Simulation summary

TiMoAl4 (Amm2) by EAM (force field) (remark: doubtful: it relaxed to a cell whose proportions differ from the given one's by over 8%; without LO-TO splitting) => highest Γ-point phonon frequency 277 cm^-1